First-principles data

Compound; Symmetry; Method; ΔH_f [eV/atom]
orthorhombic NiMnF4; Cmmm; PBEsol; -1.98
InGaNAs; I212121; r²SCAN; -0.12